DFT results

Calculations on a film of cubic BN(110) on HfO2(010) (Pbca), lattice match 4 with r²SCAN+rVV10 yield an interfacial work of separation of 1.79 J m-2, a shortest interfacial contact distance of 1.47 Å and an interfacial dipole of 2.00 eV.

With DD-r²SCANH with spin-orbit coupling, we obtain for RaCa2O3 (P-3m1) an Eg^dir − Eg (DD-r2SCANH) of 0.14 eV.

Calculations on 1L-GaS supported on Co(10-10) with r²SCAN+rVV10 with HSE06 band edges (remark: this method failed a lab check: a barrier's change between two contacts, against spectra) yield a Schottky barrier Φn of 0.663 eV and a Schottky barrier Φp of 2.61 eV.

Calculations on Zn(0001) on LiCl(110) (rock salt structure) with r²SCAN+rVV10 with HSE06 band edges yield a Schottky barrier Φn of 3.83 eV.

With r²SCAN, we obtain for Sc7Si2Te2 (Imm2) a density ρ of 4.26 g/cm^3, a formation energy with respect to competing phases of 35 meV per atom, a cohesive energy (E_coh) of 4.69 eV/atom and a N(EF) of 0.62 per eV per atom.

With r²SCAN+rVV10, we obtain for a film of face-centered cubic Ag(111) on cubic ScB12(111) a shortest interfacial contact distance of 2.24 Å.

With r²SCAN+rVV10 with HSE06 band edges, we obtain for Pnnm CuSe2(010) on Cmc21 Si2N2O(110) (remark: this method failed a lab check: a barrier's change between two metals on one substrate) a Schottky barrier Φn of 4.69 eV and a Schottky barrier Φp of 1.96 eV.

Calculations on Pnma Ca3SiO(001) on Pm-3m LaAlO3(110) with r²SCAN+rVV10 yield an interfacial work of separation of 0.976 J m-2, a shortest interfacial contact distance of 2.17 Å and an interfacial dipole of -0.520 eV.

Calculations on a film of CsCl-type TbZn(111) on hexagonal AuSn(0001) with r²SCAN+rVV10 yield a shortest interfacial contact distance of 2.58 Å.

With r²SCAN+rVV10 with HSE06 band edges, we obtain for trigonal SnS2(0001)/orthorhombic Y3TaO7(110) a valence band offset Ev(SnS2) − Ev(Y3TaO7) of -0.298 eV and a conduction band offset Ec(SnS2) − Ec(Y3TaO7) of -3.08 eV.

With r²SCAN+rVV10 with HSE06 band edges, we obtain for F-43m ScAuSn(100) on Pnma Ca2GeO4(101) a valence band offset Ev(ScAuSn) − Ev(Ca2GeO4) of 4.45 eV and a conduction band offset Ec(ScAuSn) − Ec(Ca2GeO4) of -0.845 eV.

With r²SCAN+rVV10, we obtain for a film of trigonal NiTe2(0001) on tetragonal Bi2OS2(001) a shortest interfacial contact distance of 3.59 Å and an interfacial dipole of 0.0749 eV.